Calculated properties

HISS gives Ge-site Au (Au_{Ge}) in cubic Mn3Ge [#221] (substitution level 1/8) a density of states within about 0.4 eV of the Fermi energy of 0.426 states/eV per atom, an electron spin polarization in an energy window around E_F of -26.80 %, a total magnetization of the cell of 83.51 Bohr magnetons and a maximum local spin moment of 3.674 Bohr magnetons.
HSE03 predicts that rhombohedral Pt3Se4 [#166] has a density of states within about 0.4 eV of the Fermi energy of 0.281 states/eV per atom.
DFT-LDA gives a substitutional Nb dopant (Nb_{Pt}) in fcc Pt (12.5% Nb doping) a density of states within about 0.4 eV of the Fermi energy of 0.942 states/eV per atom.
optB86b-vdW gives a neutral vacancy on the Pt sublattice (V_{Pt}) in orthorhombic Ca2PtPdSn4 [#38] (32-atom supercell) a density of states within about 0.4 eV of the Fermi energy of 0.387 states/eV per atom.
HSE06 hybrid DFT gives inverse spinel NiCo2O4 [#74] a density of states within about 0.4 eV of the Fermi energy of 0.002 states/eV per atom and a maximum local spin moment of 2.560 Bohr magnetons.
GGA-PBEsol predicts that a neutral native Ag interstitial (Ag_{i}) in tetragonal Pd2AgSn [#123] (32-atom supercell) (remark: doubtful: a label or description may not fit the structure that was computed) has a density of states within about 0.4 eV of the Fermi energy of 0.417 states/eV per atom.
GGA-PBEsol gives a neutral vacancy on the In sublattice (V_{In}) (next to 6 In, 7 La and 1 Y) in monoclinic La5YIn6 [#12] (24-atom supercell) (remark: doubtful: it relaxed to a cell whose proportions differ from the given one's by over 8%) a density of states within about 0.4 eV of the Fermi energy of 0.835 states/eV per atom.
GGA-PBEsol gives Hg substituting for Al in Pt7Al [Fm-3m] (1 in 4) a density of states within about 0.4 eV of the Fermi energy of 0.983 states/eV per atom.
mBEEF gives rhombohedral K3Mn2O8 [#166] a density of states within about 0.4 eV of the Fermi energy of 0.376 states/eV per atom, an electron spin polarization in an energy window around E_F of 97.63 % and a maximum local spin moment of 0.509 Bohr magnetons.
GGA-PBEsol gives a neutral vacancy on the Cu sublattice (V_{Cu}) in tetragonal Pd3AgCu2 [#123] (24-atom supercell) (remark: doubtful) a density of states within about 0.4 eV of the Fermi energy of 1.198 states/eV per atom.
HSE03 gives a neutral native Y interstitial (Y_{i}) in tetragonal La2Y2O [#123] (30-atom supercell) a density of states within about 0.4 eV of the Fermi energy of 0.816 states/eV per atom.
GAM gives tetragonal Au2Cu2SnBi [#107] a density of states within about 0.4 eV of the Fermi energy of 0.343 states/eV per atom.